## Co3(BO3)2 (R3c)
r2SCAN+U results
largest atomic moment: 2.52 μB
magnetisation: 0.00 T
lead of parallel spins over the best other order: -16 meV per magnetic atom

## TlPbCl3 (Cmcm)
DFT-r2SCAN results
electronic permittivity by r2SCAN: 4.25